β-Si3N4(0001) with surface group densities of 6.0 nm⁻² for NH2 and 6.0 nm⁻² for NH, etch step (*N)2(*NH)TiF + H2O(g) → (*N)2TiF(OH)···*NH2 (H2O adding across the Ti-N back bond (to *NH); Ti in place of the reacting Si atom), 1.50 nm² cell
functional: HSE06-D3(BJ)//r2SCAN+rVV10
computed gap of the thin slab with its surface states (before the step): 4.07 eV
highest occupied level of the slab (before the step, relative to vacuum): -5.10 eV
lowest unoccupied level of the slab (before the step, relative to vacuum): -1.03 eV
computed gap of the thin slab with its surface states (at the transition state): 3.74 eV
computed gap of the thin slab with its surface states (with the products adsorbed): 3.70 eV

F/Si(100)-(2×1) with F-Si-Si-F dimers, etch step (*Ge)2(*GeF)SiF + HF(g) → (*Ge)(*GeF)SiF2 + *GeH (HF breaking the Si-Ge back bond; Ge in place of three of the site's Si neighbours), 1.18 nm² cell
functional: HSE06-D3(BJ)//r2SCAN+rVV10
remark: its k-points omit Γ, so the gap may be too wide
computed gap of the thin slab with its surface states (before the step): 1.89 eV
highest occupied level of the slab (before the step, relative to vacuum): -7.19 eV
lowest unoccupied level of the slab (before the step, relative to vacuum): -5.30 eV
computed gap of the thin slab with its surface states (at the transition state): 1.75 eV
computed gap of the thin slab with its surface states (with the products adsorbed): 1.98 eV

α-cristobalite SiO2(101) slab terminated by 4.9 single Si–OH groups per nm² of surface, etch step (*O)2Si(OH)2 + H2O(g) → (*O)Si(OH)3 + *OH (H2O breaking the Si-O back bond; once the site has reacted with 1 H2O), 1.63 nm² cell
functional: HSE06-D3(BJ)//r2SCAN+rVV10
computed gap of the thin slab with its surface states (before the step): 7.73 eV
highest occupied level of the slab (before the step, relative to vacuum): -9.36 eV
lowest unoccupied level of the slab (before the step, relative to vacuum): -1.63 eV
computed gap of the thin slab with its surface states (at the transition state): 7.47 eV
computed gap of the thin slab with its surface states (with the products adsorbed): 7.53 eV